Compound  Space group  Functional  Net moment [μB per atom]
silver(I) triflate (AgCSO3F3)  R-3, #148  r2SCAN+rVV10  0.00